{"compound": "fluorinated monoclinic HfO2(-111), with 18.3 F per nm²", "system": "surface Hf atom (bonded to 4 F and 4 O; 2.2 Å below the adsorbate-free surface's top heavy atom) beside intact adsorbed HNMe2, coverage 0.76 per nm²", "method": "PBEsol ΔSCF on r2SCAN+rVV10 geometries", "remark": "its lab check passed, but had no case like this; the surface is metastable, as it has a lower form; its calibration, in a metal, may not carry over; a bond of the surface opens; less sure for a transition metal in a compound", "Hf 4f7/2 binding energy (referenced to the vacuum level of the adsorbate-free surface, calibrated to one measured line) [eV]": 24.22}
{"compound": "interstitial chlorine in amorphous indium gallium zinc oxide (In:Ga:Zn = 3:1:1)", "method": "DD-PBE0", "remark": "a learned potential made the glass; not checked against measurements; a lower hop is often missed; one hop doesn't show how mobile it is", "standard deviation over sites of the lowest single-hop barrier for Cl migration, charge -1 [eV]": 0.53}
{"compound": "amorphous Ga2O3", "system": "O atom (bonded to 3 Ga; 3.41 Å from the defect) at an O vacancy holding one H (charge -1; as H on metal; the missing O was bonded to 3 Ga; nearest metals Ga at 1.4 Å, Ga at 1.5 Å, Ga at 2.6 Å, Ga at 2.8 Å and Ga at 3.4 Å)", "method": "HSE06 on r2SCAN geometries", "remark": "such values missed their lab check; a learned potential made the glass; the structure isn't a minimum in HSE06; metals trap two of the electrons", "¹⁷O quadrupole coupling C_Q (eQV_zz/h) [MHz]": 6.23}
{"compound": "α-quartz SiO2", "space_group": "P3221", "system": "Mg on Si's site next to interstitial Cu, charge -1, atom: O with 1 Si at 1.58 Å, 1 Mg at 1.95 Å and 1 Cu at 1.98 Å, 2.0 Å from the defect", "method": "r2SCAN ΔSCF", "remark": "such values missed their lab check", "change in oxygen 1s binding energy from its perfect-crystal value [eV]": -2.50, "initial-state component of the oxygen 1s XPS chemical shift, referenced to the defect-free host [eV]": -2.02, "screening contribution to the O 1s binding-energy shift with respect to the pristine crystal [eV]": -0.48}